Calculated properties

HSE06 ΔSCF gives a Si atom (bonded to 3 C at 1.99 to 2.00 Å; 0.0 Å from the defect's centre; at the interface) at a Si dangling bond (backed by three C) (charge -1; at the interface) in a stack of SiO<sub>2</sub>/4H-SiC(1-100) stack (remark: atoms' shifts narrowly missed their lab check; one small model of the interface; the frozen core made Si's shifts 12% too large in test molecules) a Si 2p core-level shift (CLS) referenced to the same atom in the defect-free cell of -2.13 eV.